| crystal | system | theory | remark | thermodynamic transition level ε(+4/+3) relative to the valence band maximum of amorphous InGaZnO4 [eV] |
|---|---|---|---|---|
| near-interface N_O in an a-SiO2/a-InGaZnO4 stack | distance to interface 1 = 2.5 Å, in a-InGaZnO4, nearest neighbors 1 × Ga, 1 × In, 1 × Zn | TASK | one site in one model; a metastable level in HSE06; the glass itself may hold the carrier; a nearby site is lower; a lower state of another sort isn't counted; includes a wider rearrangement of the stack; not converged with the cell's size; an unsure charge correction; the same calculation in HSE06 missed its lab check | 0.08 |